Simulation summary

compound; space group; case; theory; remark; result
the gas-phase dissociative electron attachment e⁻ + FeF2(CO)2 → FeF(CO)2 + F⁻; -; -; r²SCAN-D4//ωB97X-D3(BJ); "not checked against measurements; a ground state's spin is unsure"; thermochemical onset at 0 K 0.90 eV
TiN (titanium mononitride); Fm-3m; Pd interstitial (Pd_i); RPBE on r²SCAN geometries; not checked against measurements; solution energy of Pd relative to bulk Pd 9.58 eV
H2F3⁻ attack on a Si(OSiH3)F2-OSiH3 cluster representing SiO2 with Si–O bond rupture in aqueous medium; -; extra explicit waters: 3, etchant: 1 M, mechanism: associative; ωB97M-V/SMD//B3LYP-D4; this method missed its lab check; "fourth transition-state free energy with respect to infinitely separated reactants (silicon–oxygen bond cleavage, 25 °C) 6.7 kJ/mol; Gibbs free energy of the product complex relative to the separated reactants at 25 °C -8.8 kJ/mol"
Pt2Si (diplatinum silicide); I4/mmm; Pt excess of 0.2 at.%; PBEsol + dilute-defect thermodynamics; the same calculation in r2SCAN missed its lab check on diffusion in compounds; "effective diffusion activation energy, Pt vacancy mechanism, c direction, 300 °C, including vacancy formation and migration 3.78 eV; E_a,eff for Pt_i-mediated diffusion along [001] at 300 °C (formation + migration) 2.89 eV"
H-adsorbed Ir(111) (θ = 5.2 H/nm², initially adsorbate-free surface); -; 0.76 nm² supercell; r²SCAN+rVV10; -; "initial mean Bader charge of surface Ir later bonded to 1 added H -0.07 e; mean net atomic charge (Bader) after modification, surface Ir with 1 added H neighbours -0.01 e; average backbond length to Ir before the modification for surface Ir bound to 1 of the added H (intact backbonds only) 2.699 Å; mean Ir–Ir back-bond length after modification, intact back bonds of surface Ir bonded to 1 added H 2.721 Å"
clean (110) facet of Mo; -; tetrakis(ethylmethylamido)hafnium adsorbed, surface cell area 1.12 nm²; r²SCAN+rVV10; crowded by its periodic images; "shortest hafnium–molybdenum distance, from the molecule to the surface 2.97 Å; shortest nitrogen–molybdenum distance, from the molecule to the surface 2.32 Å; adsorption-induced elongation of the molecule's longest-stretched Hf-N bond 7 %; net molecular charge in the adsorbed state (Bader partitioning) -0.46 e"
NO on Ru(0001) precovered with 1.3 ethylbenzene molecules per nm²; -; 1.59 nm² cell, PhEt: ethylbenzene; r²SCAN+rVV10//rev-vdW-DF2; the same calculation in rev-vdW-DF2 missed its lab check on clean surfaces; adsorption energy ΔE_ads (exothermic negative) -3.08 eV
gas-phase reaction Si(CH3)3(OCH3) + SiH3OH → Si(CH3)3(OSiH3) + CH3OH; -; "second reactant: a molecular model of a lone silanol, in its smallest model; surface modeled: silica"; ωB97M-V//ωB97X-D3(BJ); not checked against measurements; ΔH‡(298 K) relative to separated reactants on the singlet surface 98.8 kJ/mol